With r2SCAN-D4//ωB97X-D3(BJ), we obtain for the gas-phase DEA pathway from C$_{3}$F$_{3}$ to the fragment anion C$_{2}$F⁻ and its neutral counterpart CF$_{2}$ (parent molecule: trifluoropropargyl radical) (remark: not checked against measurements) a thermochemical reaction threshold ΔE(0 K) of 1.45 eV. With r2SCAN-D4//ωB97X-D3(BJ), we obtain for the gas-phase DEA pathway from SbH$_{2}$(NH$_{2}$) to the fragment anion NH$_{2}$⁻ and its neutral counterpart SbH$_{2}$ (remark: not checked against measurements) a thermochemical reaction threshold ΔE(0 K) of 1.83 eV. With r2SCAN-D4//ωB97X-D3(BJ), we obtain for the gas-phase dissociative ionization e⁻ + AlCl(OSiMe3) → Al(OSiMe3) + Cl⁺ + 2 e⁻ (remark: not checked against measurements) a thermochemical reaction threshold ΔE(0 K) of 16.33 eV. Calculations on the gas-phase dissociative electron attachment e⁻ + P(iPr)Cl2 → PCl2⁻ + iPr with r2SCAN-D4//ωB97X-D3(BJ) (remark: not checked against measurements) yield a thermochemical reaction threshold ΔE(0 K) of 1.05 eV. Calculations on the gas-phase DEA pathway from Ir(PF$_{3}$)$_{3}$ to the fragment anion PF$_{3}$⁻ and its neutral counterpart Ir(PF$_{3}$)$_{2}$ with B2GP-PLYP-D3(BJ)//ωB97X-D3(BJ) (remark: not checked against measurements) yield a thermochemical reaction threshold ΔE(0 K) of 2.33 eV. With B2GP-PLYP-D3(BJ)//ωB97X-D3(BJ), we obtain for the gas-phase electron-impact dissociative ionization e + ReCl$_{5}$ → ReCl$_{4}$⁺ + Cl + 2e (remark: not checked against measurements) a thermochemical reaction threshold ΔE(0 K) of 10.86 eV. Calculations on the gas-phase reaction e + ZrCl$_{4}$(NH$_{3}$) → NH$_{3}$⁺ + ZrCl$_{4}$ + 2e with r2SCAN-D4//ωB97X-D3(BJ) (remark: not checked against measurements) yield a thermochemical reaction threshold ΔE(0 K) of 10.84 eV. Calculations on the gas-phase dissociative ionization e⁻ + Au(PF3) → Au + PF3⁺ + 2 e⁻ with ωB97M-V//ωB97X-D3(BJ) (remark: not checked against measurements) yield a thermochemical reaction threshold ΔE(0 K) of 12.02 eV. Calculations on the gas-phase dissociative ionization e⁻ + Ru(MeCp)2 → Ru(MeCp)⁺ + MeCp + 2 e⁻ with PBE0-D3(BJ)//ωB97X-D3(BJ) (remark: not checked against measurements) yield a thermochemical reaction threshold ΔE(0 K) of 11.36 eV. Calculations on the dissociation of an isolated TiCl$_{2}$Br molecule into TiCl$_{2}$ and Br⁻ upon capture of a free electron with r2SCAN-D4//ωB97X-D3(BJ) (remark: not checked against measurements) yield a thermochemical reaction threshold ΔE(0 K) of 0.73 eV. Calculations on the gas-phase ion-pair process e⁻ + Ga(OH)$_{3}$ → Ga(OH)$_{2}$⁺ + OH⁻ + e⁻ with B2GP-PLYP-D3(BJ)//ωB97X-D3(BJ) (remark: not checked against measurements) yield a thermochemical reaction threshold ΔE(0 K) of 10.35 eV. Calculations on the electron-induced heterolytic cleavage MnCl(CO)5 → Mn(CO)5⁺ + Cl⁻ in the gas phase with r2SCAN-D4//ωB97X-D3(BJ) (remark: not checked against measurements) yield a thermochemical reaction threshold ΔE(0 K) of 7.39 eV. With CCSD(T)//ωB97X-D3(BJ), we obtain for the gas-phase dissociative electron attachment e⁻ + SnMe(CF3) → SnMe⁻ + CF3 (remark: not checked against measurements) a thermochemical reaction threshold ΔE(0 K) of 1.58 eV. With CCSD(T)//ωB97X-D3(BJ), we obtain for the gas-phase reaction e + SiHFBrI → SiFBrI + H⁺ + 2e (remark: not checked against measurements) a thermochemical reaction threshold ΔE(0 K) of 17.43 eV. Calculations on the gas-phase dissociative ionization e⁻ + FeCp(NH2) → FeCp⁺ + NH2 + 2 e⁻ with B2GP-PLYP-D3(BJ)//ωB97X-D3(BJ) (remark: not checked against measurements) yield a thermochemical reaction threshold ΔE(0 K) of 10.26 eV. With r2SCAN-D4//ωB97X-D3(BJ), we obtain for the gas-phase dissociative ionization e⁻ + InCl2(dmae) → InCl(dmae) + Cl⁺ + 2 e⁻ (dmae: 2-dimethylaminoethoxo) (remark: not checked against measurements) a thermochemical reaction threshold ΔE(0 K) of 16.99 eV. With B2GP-PLYP-D3(BJ)//ωB97X-D3(BJ), we obtain for the gas-phase dissociative electron attachment e⁻ + W(NtBu)(NMe2)2 → W(NtBu)(NMe2)⁻ + NMe2 (remark: not checked against measurements; a ground state's spin is unsure) a thermochemical reaction threshold ΔE(0 K) of 3.29 eV. With r2SCAN-D4//ωB97X-D3(BJ), we obtain for electron-impact cracking of MoBr(CO)3 gas to Mo(CO)3⁺ + Br + 2e⁻ (remark: not checked against measurements) a thermochemical reaction threshold ΔE(0 K) of 11.32 eV. With CCSD(T)//ωB97X-D3(BJ), we obtain for the gas-phase reaction e + BrF$_{2}$ → BrF + F⁺ + 2e (remark: not checked against measurements) a thermochemical reaction threshold ΔE(0 K) of 18.48 eV. With ωB97M-V//ωB97X-D3(BJ), we obtain for the gas-phase dissociative ionization e⁻ + Ni(EtCp)H → Ni(EtCp)⁺ + H + 2 e⁻ (remark: not checked against measurements; a ground state's spin is unsure) a thermochemical reaction threshold ΔE(0 K) of 9.50 eV. Calculations on dissociative electron attachment to gas-phase InHI$_{2}$ yielding InHI⁻ + I with B2GP-PLYP-D3(BJ)//ωB97X-D3(BJ) (remark: not checked against measurements) yield a thermochemical reaction threshold ΔE(0 K) of 0.53 eV. With ωB97M-V//ωB97X-D3(BJ), we obtain for the gas-phase dissociative ionization e⁻ + Ge(dmamp) → Ge + dmamp⁺ (rearranged) + 2 e⁻ (dmamp: 1-dimethylamino-2-methyl-2-propoxo) (remark: not checked against measurements; an atom's spin-orbit lowering may be too small) a thermochemical reaction threshold ΔE(0 K) of 8.88 eV. With r2SCAN-D4//ωB97X-D3(BJ), we obtain for electron-impact ion-pair formation from gas-phase NbF$_{5}$(OH$_{2}$) producing NbF$_{5}$⁻ and H$_{2}$O⁺ (remark: not checked against measurements) a thermochemical reaction threshold ΔE(0 K) of 11.61 eV. With ωB97M-V//ωB97X-D3(BJ), we obtain for the gas-phase dissociative ionization e⁻ + Mo(EtCp)(CO)(NO) → Mo(CO)(NO) + EtCp⁺ + 2 e⁻ (remark: not checked against measurements; the double hybrid and the other functionals disagree; a ground state's spin is unsure) a thermochemical reaction threshold ΔE(0 K) of 12.52 eV.